First-principles data

NOS2Y3 (C2/m, no. 12), p-type conduction by HSE06+SOC -> Seebeck coefficient at 900 K and a carrier concentration of 1e+18 cm⁻³ 698 μV K⁻¹, Seebeck coefficient at 900 K and a carrier concentration of 1e+19 cm⁻³ 500 μV K⁻¹, Seebeck coefficient at 900 K and a carrier concentration of 1e+20 cm⁻³ 305 μV K⁻¹, Seebeck coefficient at 900 K and a carrier concentration of 1e+21 cm⁻³ 136 μV K⁻¹
GaLiO8W2 (P2/c, no. 13), p-type conduction by HSE06+SOC -> Seebeck coefficient at 900 K and a carrier concentration of 1e+18 cm⁻³ 864 μV K⁻¹, Seebeck coefficient at 900 K and a carrier concentration of 1e+19 cm⁻³ 666 μV K⁻¹, Seebeck coefficient at 900 K and a carrier concentration of 1e+20 cm⁻³ 467 μV K⁻¹, Seebeck coefficient at 900 K and a carrier concentration of 1e+21 cm⁻³ 269 μV K⁻¹
CuKSe3Zr (Cmcm, no. 63), conduction electrons by r²SCAN+SOC (remark: The undoped crystal's own electrons and holes change the coefficient by 10 μV/K or more up to 10¹⁹ per cm³ at 600 K and up to 10²⁰ at 900 K, and the second set's often at heavier doping and lower temperature too. Those values hang on the gap, and on giving electrons and holes the same relaxation time. r2SCAN usually makes a gap too narrow. HSE06 gives these bands a gap of 0.96 eV) -> Seebeck coefficient at 900 K and a carrier concentration of 1e+18 cm⁻³ -5 μV K⁻¹, Seebeck coefficient at 900 K and a carrier concentration of 1e+19 cm⁻³ -159 μV K⁻¹, Seebeck coefficient at 900 K and a carrier concentration of 1e+20 cm⁻³ -304 μV K⁻¹, Seebeck coefficient at 900 K and a carrier concentration of 1e+21 cm⁻³ -115 μV K⁻¹
YF3 (P-3c1), electrons by r²SCAN+SOC (remark: The electrons are so heavy that they may hop rather than move in bands, which the calculation assumes) -> Seebeck coefficient at 900 K and a carrier concentration of 1e+18 cm⁻³ -857 μV K⁻¹, Seebeck coefficient at 900 K and a carrier concentration of 1e+19 cm⁻³ -659 μV K⁻¹, Seebeck coefficient at 900 K and a carrier concentration of 1e+20 cm⁻³ -461 μV K⁻¹, Seebeck coefficient at 900 K and a carrier concentration of 1e+21 cm⁻³ -261 μV K⁻¹